Computed values

DFT (r2SCAN) run on amorphous In-Ga-Zn oxide (In:Ga:Zn = 2:3:1), O atom (bonded to 2 Ga and 1 Zn; 3.12 Å from the defect) at an O vacancy holding two H (charge 0; as two H on metals; the missing O was bonded to 1 In, 2 Ga and 1 Zn; nearest metals Ga at 2.0 Å, Ga at 2.2 Å, In at 2.3 Å, Zn at 2.8 Å and Ga at 3.4 Å) (remark: not checked against measurements; a learned potential made the glass; with the core hole its sign may differ) finished: initial-state O 1s core-level binding energy shift relative to the O average in the defect-free film = 0.07 eV, initial-state ΔBE(O 1s) vs. the same atom without the defect = 0.16 eV
DFT (r2SCAN) run on amorphous oxide of In and Ga in the atomic ratio 1:1, O atom (bonded to 1 In and 2 Ga; 3.97 Å from the defect) at interstitial H (charge -1; as H on metal; nearest metals In at 1.8 Å, In at 2.2 Å, In at 2.5 Å, Ga at 3.0 Å and Ga at 3.2 Å) (remark: not checked against measurements; a learned potential made the glass; usually not the lowest form at this charge; without the cell's charged background, about 0.2 eV higher per unit of positive charge; with the core hole its sign may differ) finished: initial-state O 1s core-level binding energy shift relative to the O average in the defect-free film = -0.40 eV, initial-state ΔBE(O 1s) vs. the same atom without the defect = -0.07 eV